Computed values

When Y2Pd2Pt4Si (C2/m) is calculated with DFT (r2SCAN), the mean Pt NN distance is 2.379 Å and the mean Pd NN distance is 2.394 Å.